First-principles data

Cr6RuIrN2 (P4/mmm) by r2SCAN+rVV10 (remark: doubtful: it includes the strain energy of another functional's geometry) → formation energy from the elements -0.12 eV per atom
tetragonal HfO2 (P42/nmc) by MACE-MPA-0 (machine-learned potential) → formation energy from the elements -3.69 eV per atom [observed: HfO2 (phase not stated): formation enthalpy -273.6 kcal/mol (298.15 K, combustion calorimetry)]